Computed values

Within r2SCAN+rVV10 with HSE06 band edges, NdTe(100)/BaS(100) (remark: this method failed a lab check: a barrier's change between two metals on one substrate; 4f levels left out) is found to have a Φ_Bn of 0.157 eV and a Φ_Bp of 2.91 eV.

Fd-3m LaRu2(100) on Fm-3m LiF(100) was studied in r2SCAN+rVV10 with HSE06 band edges (remark: this method failed a lab check: a barrier's change between two metals on one substrate), where its Φ_Bn equals 5.03 eV and its Φ_Bp equals 6.82 eV.